{"compound": "ordered W₀.₇₅Mo₀.₂₅S₀.₇₅Se₁.₂₅", "space_group": "P3m1, no. 156", "system": "+2% biaxial strain in the (0001) plane", "method": "rVV10", "cell volume per atom [A^3/atom]": 20.9}
{"compound": "N₃WY", "space_group": "R3c, no. 161", "method": "PET-OMat-S+D3(BJ) (machine-learned potential)", "cell volume per atom [A^3/atom]": 12.1}
{"compound": "AlGa₂P₃", "space_group": "I4̄m2, no. 119", "system": "-0.75% biaxial strain in the (001) plane", "method": "HSE06", "calculated direct band gap [eV]": 2.582}
{"compound": "Ag₂S₃SeSiSr", "space_group": "P1, no. 1", "method": "r2SCAN", "remark": "without LO-TO splitting", "ω_max(Γ) [cm⁻¹]": 512}
{"compound": "Au₅Ta", "space_group": "C2/m, no. 12", "method": "optB86b-vdW", "remark": "doubtful: it includes the strain energy of another functional's geometry", "ΔEf [eV/atom]": 0.00}
{"compound": "TiPd", "space_group": "P4/mmm", "method": "HSE06", "ΔEf [eV/atom]": -0.55}
{"compound": "CrFeTa₂", "space_group": "Fm3̄m, no. 225", "system": "+1% biaxial strain in the (001) plane", "method": "r2SCAN", "remark": "without LO-TO splitting", "ω_max(Γ) [cm⁻¹]": 303}
{"compound": "GaNbO₆Pb₂", "space_group": "I4/m, no. 87", "method": "LDA", "cell volume per atom [A^3/atom]": 12.1}